DFT results

[DFT-r2SCAN] Fe2Ba3O5Te (P4/mmm): average Ba vibrational frequency ωav = 106 cm-1, average Fe vibrational frequency ωav = 226 cm-1, average O vibrational frequency ωav = 338 cm-1, average Te vibrational frequency ωav = 94 cm-1
[r2SCAN+U] Co3Sb4O6F6 (R3): average Co vibrational frequency ωav = 218 cm-1, average Sb vibrational frequency ωav = 166 cm-1, average O vibrational frequency ωav = 436 cm-1, average F vibrational frequency ωav = 220 cm-1
[r2SCAN+rVV10] Cu2Ba3Rb2Sb2S10 (C2/m): average Rb vibrational frequency ωav = 70 cm-1, average Ba vibrational frequency ωav = 80 cm-1, average Cu vibrational frequency ωav = 117 cm-1, average Sb vibrational frequency ωav = 127 cm-1, average S vibrational frequency ωav = 212 cm-1
[DFT-r2SCAN] Ga2Cr5Ti (P-4m2): average Ti vibrational frequency ωav = 212 cm-1, average Cr vibrational frequency ωav = 191 cm-1, average Ga vibrational frequency ωav = 176 cm-1
[DFT-r2SCAN] InNiNb (F-43m): average Nb vibrational frequency ωav = 177 cm-1, average Ni vibrational frequency ωav = 218 cm-1, average In vibrational frequency ωav = 151 cm-1
[DFT-r2SCAN] FeB-type MnB (Pnma): average Mn vibrational frequency ωav = 280 cm-1, average B vibrational frequency ωav = 594 cm-1
[DFT-r2SCAN] Ca2BiVO6 (Cmc21): average Ca vibrational frequency ωav = 209 cm-1, average Bi vibrational frequency ωav = 115 cm-1, average V vibrational frequency ωav = 420 cm-1, average O vibrational frequency ωav = 405 cm-1
[DFT-r2SCAN] post-aragonite BaCO3: average Ba vibrational frequency ωav = 95 cm-1, average C vibrational frequency ωav = 1001 cm-1, average O vibrational frequency ωav = 479 cm-1
[DFT-r2SCAN] NiYGe2 (Cmcm): average Y vibrational frequency ωav = 128 cm-1, average Ni vibrational frequency ωav = 196 cm-1, average Ge vibrational frequency ωav = 168 cm-1
[DFT-r2SCAN] scheelite-type TcNaO4: average Na vibrational frequency ωav = 137 cm-1, average Tc vibrational frequency ωav = 291 cm-1, average O vibrational frequency ωav = 442 cm-1
[DFT-r2SCAN] Sr6HoScB6O18 (R-3): average Sr vibrational frequency ωav = 134 cm-1, average Ho vibrational frequency ωav = 132 cm-1, average Sc vibrational frequency ωav = 306 cm-1, average B vibrational frequency ωav = 901 cm-1, average O vibrational frequency ωav = 465 cm-1
[DFT-r2SCAN] MnZn4OS4 (Cm): average Zn vibrational frequency ωav = 152 cm-1, average Mn vibrational frequency ωav = 172 cm-1, average O vibrational frequency ωav = 387 cm-1, average S vibrational frequency ωav = 273 cm-1
[DFT-r2SCAN] Pt2Y5O12 (C2/m): average Y vibrational frequency ωav = 183 cm-1, average Pt vibrational frequency ωav = 208 cm-1, average O vibrational frequency ωav = 431 cm-1
[r2SCAN+rVV10] Ca3Te2S (P-3m1): average Ca vibrational frequency ωav = 169 cm-1, average Te vibrational frequency ωav = 98 cm-1, average S vibrational frequency ωav = 186 cm-1
[DFT-r2SCAN] IrAgTeO6 (P-31c): average phonon frequency = 345 cm-1, Debye temperature θD from the average phonon frequency = 663 K, largest phonon band gap = 47 cm-1, zero-point energy (ZPE) = 64.2 meV atom⁻¹, specific heat at constant volume at 298 K = 0.330 J g⁻¹ K⁻¹
[DFT-r2SCAN] W3Ti (Immm): average Ti vibrational frequency ωav = 262 cm-1, average W vibrational frequency ωav = 154 cm-1